Simulation summary

(110)-oriented ZrCoBi surface (F-43m), 6.6 Å thick layer by r2SCAN => mean distance to the closest neighbouring atom 2.577 angstrom, film thickness (nucleus to nucleus) 4.821 angstrom, shortest interatomic distance 2.442 angstrom
TiMoSi2 (Imm2), (100) surface, 4.6 Å film by PBEsol => mean distance to the closest neighbouring atom 2.505 angstrom, film thickness (nucleus to nucleus) 3.045 angstrom, shortest interatomic distance 2.468 angstrom